Task: estimate the r2SCAN result for Pu3ScNa4S8 (space group R-3m, rhombohedral).
Answer: ab-plane effective electron mass 5.2 m_0

Task: estimate the r²SCAN+rVV10 result for GaLiCs2Cl6 (space group P-3m1, trigonal).
Answer: ab-plane effective electron mass 0.73 m_0 and conduction-band effective mass along c 2.4 m_0